According to HSE06 on r2SCAN geometries, an O atom (bonded to 1 Ga and 2 Zn at 1.83 to 1.96 Å) in low-density a-InGaZnO4 model with ρ = 5.24 g·cm⁻³ (pristine, quenched model 8) (remark: such values missed their lab check; a learned potential made the glass) has a C_Q (e²qQ/h) of ¹⁷O of 4.95 MHz.